Formula	Case	Method	Remark	Gallium-69 contact hyperfine constant [MHz]	Anisotropic part (A∥ − a_iso)/2 of the ⁶⁹Ga hyperfine interaction [MHz]
hexagonal GaN	zinc-arsenic pair (Zn_{Ga}–As_{N}), charge 0, spin 1/2, about Cs symmetry, nucleus: Ga with 4 N at 1.93 to 1.97 Å, 3.24 Å from the atom with the most spin	DFT-HSE06	the isotropic part lacks core polarization	-12.3	0.51
β-Ga2O3	rhenium-for-gallium substitution (Re_{Ga}), charge +3, spin 1/2, on the Ga site with 6 O at a mean 2.00 Å, about Cs symmetry, nucleus: Ga with 4 O at 1.80 to 1.99 Å, 3.44 Å from the atom with the most spin	DD-PBE0 on HSE06 geometries	the isotropic part lacks core polarization	6.55	0.37
ZB GaAs	manganese-for-gallium substitution (Mn_{Ga}), charge -1, spin 5/2, about Td symmetry, nucleus: Ga with 4 As at 2.45 to 2.46 Å, 6.93 Å from the atom with the most spin, mean of 12 alike	r2SCAN on HSE06 geometries	the isotropic part lacks core polarization; in a test radical the isotropic part was over 25% off the all-electron value	0.64	0.05
zinc blende GaP	vacancy-nitrogen pair (V_{Ga}–N_{P}), charge -1, spin 1, about C3v symmetry, nucleus: Ga with 4 P at 2.34 to 2.37 Å, 2.34 Å from the atom with the most spin, mean of 3 alike	r2SCAN on HSE06 geometries	the isotropic part lacks core polarization; in a test radical the isotropic part was over 25% off the all-electron value	-21.2	0.68